Simulation summary

[r²SCAN] V5Fe4P4 [I4/m] (remark: metallic, and in good metals electrons carry most of the heat): ratio of bulk to shear moduli (K/G) = 1.89, longitudinal sound velocity vL = 7.22 km s⁻¹, speed of sound (transverse waves) = 4.02 km s⁻¹, average acoustic velocity = 4.48 km s⁻¹, Debye temperature (ΘD) = 579 K, minimum lattice thermal conductivity = 1.6 W/(m K)
[r2SCAN+rVV10] CaAg2SnBr6 [R-3]: calculated minimum direct band gap = 3.19 eV, calculated band gap with SOC = 3.02 eV